An O atom (bonded to 3 In at 2.07 to 2.15 Å) in amorphous InGaZnO4 of low density (5.24 g/cm³) (defect-free, quenched sample 6) was studied in DFT (r2SCAN) (remark: such values missed their lab check; a learned potential made the glass), where its ¹⁷O NMR quadrupolar coupling parameter C_Q equals 4.72 MHz and its EFG tensor asymmetry equals 0.55.